{"formula": "reaction Rh(MeCp)* + O* → Rh* + cyclo[C(CH3)(O)CHCHCHCH]* on Rh(111)", "xc": "harmonic transition-state theory on RPBE//rev-vdW-DF2", "remark": "the saddle is only one stage's, and another may be higher; a much lower path may exist; DFT didn't follow the whole path", "log₁₀(k1/s⁻¹), forward step, per site with θ = 1 for each adsorbed reactant, T = 200 °C": -14.9, "log₁₀(k1/s⁻¹), forward step, per site with θ = 1 for each adsorbed reactant, T = 300 °C": -10.1, "log₁₀(k1/s⁻¹), forward step, per site with θ = 1 for each adsorbed reactant, T = 400 °C": -6.8, "log10 of the reverse rate coefficient in s⁻¹ per surface site at 300 °C, for unit coverages of the reacting species": 5.7}
{"formula": "Pt2Si", "sg": "I4/mmm", "case": "Si vacancy", "xc": "PBEsol + transition-state theory with r²SCAN vibrations", "remark": "the same calculation in r2SCAN missed its lab check on diffusion in compounds; a lower path may exist", "log₁₀(Dd / cm² s⁻¹) of the defect itself at 300 °C, perpendicular to the c axis": -27.4}
{"formula": "Mg in place of one Cu atom in the top plane of the Cu(110) surface", "xc": "RPBE on rescaled rev-vdW-DF2 geometries", "remark": "the same calculation in rev-vdW-DF2 missed its lab check on pure metals", "reaction energy ΔE for host + Mg(s) → Mg-substituted host + Cu(s) [eV]": -0.58, "seg. energy (ref. like site at depth 3.7 Å, negative favors this site) [eV]": -0.49}
{"formula": "bromine atom replacing sulfur in a free-standing 2H-MoS2 monolayer", "xc": "r²SCAN+rVV10", "remark": "a further charge may be stable", "preferred charge state when the Fermi level lies at the middle of the band gap [e]": 1}
{"formula": "p(2×2) asymmetric-dimer model of clean Si(100)", "case": "one impact of a neutral 50 eV Ar atom, incident at 75° from the normal, on a line that passes 1.56 Å from Si at the top and 1.55 Å from Si 0.7 Å below the top, slab at 0 K", "xc": "RPBE on r²SCAN geometries", "remark": "not checked against measurements; one trajectory, not a mean; too near zero to tell its sign", "energy of the relaxed post-impact slab and all outgoing species at rest, relative to the initial slab plus the isolated projectile [eV]": 0.12}
{"formula": "neutral Co atom interacting with a neutral As atom in vacuum", "case": "ΔE = E_pair − ΣE_atom, lowest electronic state identified", "xc": "scalar-relativistic CCSD(T)", "remark": "not checked against measurements; less sure, as one determinant describes the pair poorly", "interatomic potential at 1 Å [eV]": 98.43}
{"formula": "beta-gallium oxide", "sg": "C2/m", "case": "Cr_Ga center, charge +2, spin 1/2, on the Ga site with 4 O at a mean 1.84 Å, about Cs symmetry, nucleus: Ga with 4 O at 1.82 to 1.92 Å, 3.06 Å from the atom with the most spin, mean of 2 alike", "xc": "DD-PBE0 on HSE06 geometries", "remark": "the isotropic part lacks core polarization", "Fermi contact term for ⁶⁹Ga [MHz]": 36.8, "⁶⁹Ga anisotropic hyperfine parameter b (A∥ = a + 2b) [MHz]": 3.25}
{"formula": "dissociative attachment of a free electron to MnBr2 (gas phase, products MnBr⁻ and Br)", "xc": "ωB97M-V//ωB97X-D3(BJ)", "remark": "not checked against measurements", "thermodynamic threshold energy at 0 K [eV]": 2.33}
{"formula": "cleavage of the Si–O bond in Si(CH3)(OH)2-OSiH3, a molecular model of low-k organosilicate glass, by aqueous H3PO4 + H3O⁺", "case": "associative route in 1 M pre-associated etchant with 3 extra explicit solvent waters", "xc": "r²SCAN-D4/SMD//B3LYP-D4", "remark": "this method missed its lab check", "free energy of the pre-reaction complex with respect to the isolated reactants at 25 °C [kJ mol⁻¹]": 7.1, "Gibbs free energy difference ΔG at 25 °C of transition state 1 (Si-O formation accompanied by H transfer) with respect to the sum of the isolated reactants [kJ mol⁻¹]": 65.8, "Gibbs energy of the addition intermediate at 25 °C measured from the isolated reactants [kJ mol⁻¹]": 61.0, "Gibbs free energy ΔG at 25 °C of the second transition state, in which the Si–O bond breaks and H is transferred, referenced to infinitely separated reactants [kJ mol⁻¹]": 66.7, "ΔG(separated reactants → product complex) at 25 °C [kJ mol⁻¹]": 23.4}
{"formula": "the reaction HN(CH3)2* → N(CH3)2* + H* on Si-terminated hexagonal MoSi2(10-11)", "xc": "harmonic transition-state theory on RPBE//rev-vdW-DF2", "log10 kf(200 °C) in s⁻¹": 6.1, "log10 kf(300 °C) in s⁻¹": 7.4, "log10 kf(400 °C) in s⁻¹": 8.3, "log10 of the reverse rate coefficient in s⁻¹ per surface site at 300 °C, for unit coverages of the reacting species": 5.4, "log10 of the reactive sticking coefficient at 300 °C": -6.9}
{"formula": "the aqueous cleavage of the Si-O bond of SiF3-OSiH3 (a cluster model of SiO2) by H2SO4", "case": "3 further explicit waters, etchant at 1 mol/L, its parts already together, associative path", "xc": "PBE0-D3(BJ)/SMD//B3LYP-D4", "remark": "this method missed its lab check; the change with temperature is unreliable", "common logarithm of the transition-state theory (TST) rate per bond per second with 1 molar pre-associated etchant at 80 °C": 1.2, "common logarithm of the transition-state theory (TST) rate per bond per second with 1 molar pre-associated etchant at 160 °C": 1.6}
{"formula": "second transition state in the aqueous cleavage of the Si-O bond of Si(OH)3-OSn(OH)3 (a cluster model of a silicate of Sn) by HF2⁻", "case": "3 further explicit waters, etchant at 1 mol/L, associative path; at this point: H transfer", "xc": "ωB97M-V/SMD//B3LYP-D4", "Si–O(leaving group) Wiberg bond index": 0.76, "IAO net charge q(Si) of the central atom [e]": 1.89, "net atomic charge of the leaving O from IAO population analysis [e]": -1.05}
{"formula": "clean TiN (100) facet", "case": "reaction [C5H7O2]* + Mo(MeCp)(CO)2(NO) → [C5H7O2]Mo(MeCp)(CO)(NO)* + CO (Mo(MeCp)(CO)2(NO) = dicarbonyl(methylcyclopentadienyl)(nitrosyl)molybdenum) at a full inhibitor layer of acetylacetone (enol) (bound by Hacac → C5H7O2* + ½ H2; 3.4 per nm²), less one molecule per cell,, 1.78 nm² supercell, gas pressure 10 Pa", "xc": "transition-state theory on rev-vdW-DF2//r²SCAN+rVV10", "remark": "not checked against measurements; an unconfirmed saddle; with estimated vibrations", "common logarithm of the forward reaction rate coefficient (per second, from the adsorbed state) at 250 °C": -9.6}
{"formula": "CH3CCH adspecies on the Al termination of Al3Ta(110)", "xc": "r²SCAN+rVV10//rev-vdW-DF2", "remark": "the same calculation in rev-vdW-DF2 missed its lab check on binding energies", "adsorption Gibbs free energy ΔG_ads(T, p) at T = 200 °C and p = 10 Pa, harmonic approximation [eV]": -0.45, "adsorption Gibbs free energy ΔG_ads(T, p) at T = 300 °C and p = 10 Pa, harmonic approximation [eV]": -0.19, "adsorption Gibbs free energy ΔG_ads(T, p) at T = 400 °C and p = 10 Pa, harmonic approximation [eV]": 0.07}
{"formula": "the reaction Ni(CO)4* → Ni(CO)3* + CO* on Ni/Si-terminated NiSi(111) precovered with 2.6 H per nm²", "case": "1.16 nm² cell", "xc": "r²SCAN+rVV10//rev-vdW-DF2", "remark": "the same calculation in rev-vdW-DF2 missed its lab check on clean surfaces' barriers; an adsorbed state may be short-lived; only an estimate, as no saddle converged", "ETS − EIS, with the adsorbed reactant as initial state [eV]": 0.04}
{"formula": "clean W(110) surface", "case": "phenylphosphonic acid adsorbed, supercell area of 1.13 nm²", "xc": "RPBE//r²SCAN+rVV10", "remark": "not checked against measurements", "ΔE_ads for the molecularly adsorbed state (negative = stable) [eV]": -1.62}
{"formula": "gas-phase reaction Ir(C2H4)2Cp → Ir(C2H4)Cp + C2H4", "xc": "a collision-limit estimate on PBE0-D3(BJ) with Lindemann falloff", "remark": "not checked against measurements", "common logarithm of an upper bound to k in s⁻¹ at 300 °C, N2 bath gas at 100 Pa": -0.6}
{"formula": "WCl5/RuAl(110), clean surface", "case": "associative (non-dissociative) adsorption at 1.00 nm⁻²", "xc": "rev-vdW-DF2", "remark": "at best metastable, as a reacted form is lower in r2SCAN+rVV10", "closest bonding distance of adsorbate W to surface Al [Å]": 2.56}
{"formula": "4H-SiC(0001), with one OH on each top Si atom", "case": "reaction O-H* + SiMe3(NMe2) → O-SiMe3* + HNMe2 (SiMe3(NMe2) = (dimethylamino)trimethylsilane), 0.98 nm² cell, gas at 10 Pa", "xc": "transition-state theory on ωB97M-V//r²SCAN+rVV10", "remark": "r2SCAN+rVV10 missed its lab check on sticking probabilities; a higher saddle may lie on the way; on the hexagonally stacked one of this polytype's two terraces", "log10 of the net rate per site in s⁻¹ at 150 °C, ignoring competing reactions": -18.3, "log10 of the net rate per site in s⁻¹ at 250 °C, ignoring competing reactions": -15.8, "log10 of the net rate per site in s⁻¹ at 350 °C, ignoring competing reactions": -14.1, "log10 of the net rate per site in s⁻¹ at 450 °C, ignoring competing reactions": -12.8}
{"formula": "neutral Cr atom interacting with a neutral Ag atom in vacuum", "case": "lowest-lying state found, central collision (b = 0), energy in the centre-of-mass frame", "xc": "scalar-relativistic CCSD(T)", "remark": "not checked against measurements; less sure, as one determinant describes the pair poorly", "r_min at 1 eV [Å]": 1.946, "r_min at 3 eV [Å]": 1.817}
{"formula": "SrNb4O6", "sg": "P4/mmm", "case": "r2SCAN structure", "xc": "r2SCAN meta-GGA", "Sharvin conductance per unit area through the (001) plane [×10¹⁵ S/m²]": 0.0435, "Sharvin conductance per unit area through the (100) plane [×10¹⁵ S/m²]": 0.358, "Sharvin conductance per unit area through the (110) plane [×10¹⁵ S/m²]": 0.361, "Sharvin conductance per unit area through the (101) plane [×10¹⁵ S/m²]": 0.347, "Sharvin conductance per unit area through the (111) plane [×10¹⁵ S/m²]": 0.355}
{"formula": "gas-phase dissociative ionization e⁻ + GaBr3(NHMe2) → GaBr3⁺ + HNMe2 + 2 e⁻", "xc": "PBE0-D3(BJ)//ωB97X-D3(BJ)", "remark": "not checked against measurements", "thermodynamic threshold energy at 0 K [eV]": 11.74}
{"formula": "the hcp Ru(0001) / 1 atomic plane of bcc Ta(110) / hcp Ru(0001) junction", "case": "listed from the bottom up, matched at 11:9:11 surface cells, strained by up to 0.1%, each crystal's close-packed rows turned from the last one's by 5° then 5°", "xc": "PBEsol + Landauer transport", "remark": "the same calculation in r2SCAN missed its lab check on sharp joins of pure metals; an idealized interface", "specific resistance [fΩ m²]": 0.724, "mean electron reflectivity [%]": 54.9, "areal Landauer conductance [×10¹⁵ S/m²]": 0.7585}
{"formula": "reaction Ir(EtCp)(chd)(g) + 13 NH3(g) → Ir(s) + 13 HCN(g) + 43/2 H2(g)", "case": "chd: 1,3-cyclohexadiene", "xc": "optB88-vdW//rev-vdW-DF2", "remark": "this method missed its lab check, putting depositions too far uphill", "reaction energy (electronic) [eV]": 26.07, "ΔrG at 200 °C, pi = 1 bar for every gas [eV]": 7.83, "ΔrG at 300 °C, pi = 1 bar for every gas [eV]": 5.07, "ΔrG at 400 °C, pi = 1 bar for every gas [eV]": 2.25}